DFT-r2SCAN run on tetragonal CsPbBrCl2 (No. 123) (remark: doubtful: the cell and its end members may not have kept one structure) finished: mixing energy relative to CsPbCl3 and CsPbBr3 in the Pm-3m structure = 1.946 meV atom⁻¹
DFT-PBEsol run on tetragonal CsPbBr2Cl (No. 123) (remark: doubtful: the cell and its end members may not have kept one structure) finished: mixing energy relative to CsPbCl3 and CsPbBr3 in the Pm-3m structure = 1.134 meV atom⁻¹